At the r2SCAN level, ScSi3 [Cmcm] shows a phonon energy at which the cumulative resistivity at 77 K reaches 50% of its total of 21 meV.
According to r2SCAN, orthorhombic WBiY2O8 [Cmmm] (remark: has imaginary modes; may be too low, without LO-TO splitting) has a maximum phonon frequency of 823 cm^-1.
According to r²SCAN+rVV10, triclinic NaSn(C2O4)F·H2O [P-1] has a Na root mean square displacement (1D RMSD) at 0 K of 0.070 Å, a Sn root mean square displacement (1D RMSD) at 0 K of 0.044 Å, a H root mean square displacement (1D RMSD) at 0 K of 0.144 Å, a C root mean square displacement (1D RMSD) at 0 K of 0.059 Å, an O root mean square displacement (1D RMSD) at 0 K of 0.072 Å and a F root mean square displacement (1D RMSD) at 0 K of 0.068 Å.
At the r²SCAN+SOC level, electrons in KNaSO4 [P-3m1] shows a thermopower S with 1e+18 carriers/cm³ at room temperature of -413 uV/K, a thermopower S with 1e+19 carriers/cm³ at room temperature of -222 uV/K and a thermopower S with 1e+20 carriers/cm³ at room temperature of -73 uV/K.
According to r2SCAN, orthorhombic dinickel germanide [Pnma] has a phonon energy at which the cumulative resistivity at 77 K reaches 50% of its total of 12 meV.
According to r2SCAN, monoclinic Hf2SrF10 [C2/c] has a strongest IR peak position of 454 cm^-1, an integrated intensity of the strongest infrared absorption band of 572 km/mol, a total integrated IR intensity of 3623 km/mol and a highest LO frequency of the IR-active modes of 627 cm^-1.
At the HSE06 level, tetragonal Mg2Ca2GeSi [P4mm] shows an ε∞ of 14.5, a refractive index of 3.80, a n_max − n_min of 0.299, a below-gap reflectance of 0.341 and an αel of 27.5 Å³ per formula unit.
According to r²SCAN+SOC, electrons in the conduction band of hexagonal Ba2Ge5Si3O18 [P-6] has a thermopower S with 1e+18 carriers/cm³ at 900 K of -546 uV/K, a thermopower S with 1e+19 carriers/cm³ at 900 K of -349 uV/K and a thermopower S with 1e+20 carriers/cm³ at 900 K of -165 uV/K.